| formula | symmetry | case | method | remark | result |
|---|---|---|---|---|---|
| tetragonal intermetallic TiPt2Al | P4/mmm, no. 123 | neutral aluminum antisite on the titanium site, (001)-oriented, in-plane biaxial strain of -1%, supercell size 48 atoms | optB88-vdW | - | electronic density of states near the Fermi level (within about 0.4 eV) 0.656 states/eV per atom |
| tetragonal Hf5C4N(001) surface | I4/m, no. 87 | 9.2 Å thick layer | r2SCAN meta-GGA | - | E_vac − E_F 3.45 eV |
| tetragonal Ag3SiTe4(100) surface | I-42m, no. 121 | 6.2 Å thick layer | MACE-MPA-0 (machine-learned potential) | - | surface energy per unit area 0.22 J m-2 |
| orthorhombic ScAgSe2 (scandium silver selenide) | P212121, no. 19 | (001) slab, 13.1 Å thick layer | HSE06 hybrid DFT | - | electron affinity 4.66 eV |
| hexagonal Mn4ZnN3 (manganese zinc nitride) | P63/mmc, no. 194 | aluminum on the zinc site, 16.7% Al-doped | GGA-PBEsol | - | electronic density of states near the Fermi level (within about 0.4 eV) 0.631 states/eV per atom; spin polarization near E_F -21.60 %; net spin magnetisation per cell 49.55 μB; largest single-site spin moment (m_max) 2.273 μB |
| orthorhombic intermetallic Ca2CuGa3Al4 | C222, no. 21 | mercury on the gallium site (5-fold site), substituted fraction x = 1/9 | r²SCAN+SOC | - | electronic density of states near the Fermi level (within about 0.4 eV) 0.252 states/eV per atom |
| trigonal InAlSbAs(11-20) surface | P3m1, no. 156 | 4.3 Å thick layer | GW (G0W0 from r²SCAN) | - | computed energy band gap 3.02 eV |
| hexagonal intermetallic Ti2PtCuAl2(11-20) surface | P-6m2, no. 187 | 4.3 Å thick layer | MS-B86bl | - | computed energy band gap 0.00 eV |
| tetragonal CuZrP2 (copper zirconium phosphide) | P4/nmm, no. 129 | manganese on the copper site, substituted fraction x = 1/8 | r2SCAN meta-GGA | - | ΔE_sub -0.25 eV |
| rhombohedral intermetallic Ca2Pt3Zn | R-3m, no. 166 | - | r²SCAN+SOC | - | electronic density of states near the Fermi level (within about 0.4 eV) 0.355 states/eV per atom |
| monoclinic FeSeS | P2/m, no. 10 | - | PBEsol+DMFT | - | largest long-lived d-shell local moment in the paramagnetic state 0.000 μB; largest unscreened (instantaneous) d-shell local moment 1.488 μB |
| cubic Pd13Te3 (palladium telluride) | Fd-3m, no. 227 | nickel on the palladium site (next to 1 Te), substituted fraction x = 1/26 | vdW-DF2 | doubtful: it includes the strain energy of another functional's geometry | ΔE_sub 0.44 eV |